| Compound | Symmetry | Case | Functional | Result |
|---|---|---|---|---|
| tetragonal NiFe | P4/mmm, #123 | (110) facet, 3.4 Å thick film | DFT (PBE) | electronic density of states near the Fermi level (within about 0.2 eV) 1.312 states/eV per atom; spin polarization around the Fermi energy -66.53 %; maximum atom-resolved spin moment 2.932 Bohr magnetons |
| beta-MnB | - | - | revPBE | electronic density of states near the Fermi level (within about 0.2 eV) 0.491 states/eV per atom; spin polarization around the Fermi energy 28.85 %; maximum atom-resolved spin moment 1.911 Bohr magnetons |
| MnSb4 | C2/m | - | RPBE | electronic density of states near the Fermi level (within about 0.2 eV) 0.524 states/eV per atom; spin polarization around the Fermi energy -20.74 %; maximum atom-resolved spin moment 2.832 Bohr magnetons |
| AgAl | R-3m | (11-20) surface, 10.4 Å film | DFT (PBEsol) | electronic density of states near the Fermi level (within about 0.2 eV) 0.398 states/eV per atom |
| PdSe2 | Pa-3 | (010) surface, 12.5 Å film | DFT (PBE) | electronic density of states near the Fermi level (within about 0.2 eV) 0.457 states/eV per atom |
| HfC | - | slab cut parallel to the (001) plane, thickness: approx. 12 Å | DFT (PBEsol) | electronic density of states near the Fermi level (within about 0.2 eV) 0.147 states/eV per atom |
| trigonal TiW3Al2C2 | P3m1, #156 | (11-20) facet, 7.5 Å thick film | DFT (PBEsol) | electronic density of states near the Fermi level (within about 0.2 eV) 0.615 states/eV per atom |
| Au2Al | - | slab cut parallel to the (110) plane, about 9 Å thick, with hafnium in place of the outermost aluminum | DFT (PBE) | electronic density of states near the Fermi level (within about 0.2 eV) 0.435 states/eV per atom |